DFT results

formula	symmetry	case	method	remark	result
AlBN<sub>2</sub>	Cm, monoclinic	(001) in-plane biaxial strain of +1%	PBE	-	calculated band gap 2.3 eV
RbBe<sub>2</sub>BO<sub>3</sub>F<sub>2</sub>	R32, rhombohedral	-	PBE	without LO-TO splitting	maximum zone-center phonon frequency (no LO-TO splitting) 1269 1/cm
AlInGa₂Zn₂O₈	Pm	-1.5% [100] uniaxial strain	PBEsol	-	calculated direct gap E<sub>g</sub>,dir 1.466 eV
GeSi3	Pmm2	at 4 GPa	HSE06	-	calculated direct gap E<sub>g</sub>,dir 1.139 eV